DFT results

Q: What does PBE+D3 give for Bi4AsTeSe3Br (Cm, #8) (remark: doubtful: it includes the strain energy of another functional's geometry)?
A: The Bi4AsTe4Br–Bi4AsSe4Br mixing energy (C2/m endmembers as reference) is 2.811 meV atom⁻¹.